Computed values

## the gas-phase dissociation [CuH]2 → CuH + CuH
CCSD(T)//ωB97X-D3(BJ) results
remark: not checked against measurements
dissociation energy at 0 K: 1.38 eV

## the gas-phase dissociation ZrH → Zr + H
CCSD(T)//ωB97X-D3(BJ) results
remark: not checked against measurements; a ground state's spin is unsure; an atom's spin-orbit lowering may be too small
dissociation energy at 0 K: 2.35 eV